DFT results

one HF molecule on free-standing graphene with a six-atom hole (one ring), in its physisorption well
functional: rev-vdW-DF2 on r2SCAN+rVV10 geometries
remark: the molecule can also react with the sheet
μ_anti,max (PAW sphere): 0.52 μ_B
magnitude of the largest atomic moment in its PAW sphere: 0.52 μ_B

one Ar atom on a free-standing trigonal prismatic (1H) MoSe₂ monolayer with one top-plane Se atom removed, saddle-point configuration for penetration
functional: RPBE-D3(0) on r2SCAN+rVV10 geometries
remark: bonds of the sheet break open; new bonds form within the sheet
μ_anti,max (PAW sphere): 0.43 μ_B
magnitude of the largest atomic moment in its PAW sphere: 0.43 μ_B